Computed values

At the HSE06 ΔSCF level, a Ge atom (bonded to 4 Si at 2.39 to 2.40 Å; 3.8 Å from the defect's centre; 0.7 Å into the Si0.5Ge0.5 from the interface) at a Si vacancy (charge -1; spin moment 1 μB; 3.5 Å into the Si0.5Ge0.5 from the interface) in a stack of Si₀.₅Ge₀.₅ biaxially strained to match the underlying Si(001) substrate (remark: atoms' shifts narrowly missed their lab check; one small model of the interface; the mean of any spin-split line) shows a Ge 2p BE shift vs. the same atom without the defect of -0.42 eV.

According to PBEsol ΔSCF on HSE06 geometries, a Ge atom (bonded to 3 Ge at 2.55 to 2.64 Å; 0.0 Å from the defect's centre; 0.3 Å into the amorphous GeO2 from the interface) at a Ge dangling bond (backed by three Ge) (charge -1; 0.3 Å into the amorphous GeO2 from the interface) in a stack of GeO₂/Ge(001) (model 2) (remark: atoms' shifts narrowly missed their lab check; one small model of the interface) has a Ge 2p BE shift vs. the same atom without the defect of -0.82 eV, a Ge 2p chemical shift due to initial-state effects, relative to the same atom in the defect-free system of -0.83 eV and a screening part of the defect-induced Ge 2p core-level shift (same atom, with vs. without the defect) of 0.01 eV.